| Formula | System | Theory | Remark | Result |
|---|---|---|---|---|
| Si(100)-(2×1), with one H on each dimer atom | reaction Si-H* + HfI4 → Si-HfI3* + HI (ligand exchange on a hydrogen-ended surface), 1.18 nm² cell | transition-state theory on RPBE//r2SCAN+rVV10 | not checked against measurements | log10 of the reaction rate per free site in s⁻¹ from the gas at 1 Torr and 100 °C -34.0; log10 of the reaction rate per free site in s⁻¹ from the gas at 1 Torr and 200 °C -26.6; log10 of the reaction rate per free site in s⁻¹ from the gas at 1 Torr and 300 °C -21.8; log10 of the reaction rate per free site in s⁻¹ from the gas at 1 Torr and 400 °C -18.4 |
| hydroxylated α-cristobalite SiO₂(101) (4.9 OH/nm², single silanols) | etch step (*O)3SiCl + H2O(g) → (*O)3Si(OH) + HCl(g) (H2O replacing Cl), cell area 1.63 nm² | transition-state theory on rev-vdW-DF2//r2SCAN+rVV10 | r2SCAN+rVV10 missed its lab check on barriers; a higher saddle may lie on the way | log10 of the reaction rate per free site in s⁻¹ from the gas phase at 1 Torr and 25 °C -4.5; log10 of the reaction rate per free site in s⁻¹ from the gas phase at 1 Torr and 250 °C -1.9; log10 of the reaction rate per free site in s⁻¹ from the gas phase at 1 Torr and 600 °C -0.5; log₁₀ of the surface reaction rate constant k (s⁻¹) from the adsorbed state at 25 °C -4.4; log₁₀ of the surface reaction rate constant k (s⁻¹) from the adsorbed state at 250 °C 2.6; log₁₀ of the surface reaction rate constant k (s⁻¹) from the adsorbed state at 600 °C 6.4 |